First-principles data

When an O atom (bonded to 1 In and 2 Ga; 3.12 Å from the defect) at interstitial H (charge -1; as H on metal; nearest metals In at 1.8 Å, Zn at 2.0 Å, Ga at 2.9 Å, Ga at 3.0 Å and Ga at 3.2 Å) in amorphous InGaZnO4 is calculated with HSE06 on r2SCAN geometries (remark: such values missed their lab check; a learned potential made the glass; usually not the lowest form at this charge; includes a lasting rearrangement of the glass), the ¹⁷O NMR quadrupolar coupling parameter C_Q is 6.11 MHz.